Simulation summary

formula & symmetry & method & maximum local magnetic moment [Bohr magnetons] & J_s [T] & absolute value of the spin polarization at E_F [%] & energetic preference for ferromagnetism over the lowest-lying alternative ordering [meV per magnetic atom] \\
\hline
MnFe & P4/mmm & DFT-r2SCAN & 3.50 & 1.15 & 29 & -117 \\
Fe2Al & P-3m1 & revTPSS & 2.22 & 1.42 & 13 & 79 \\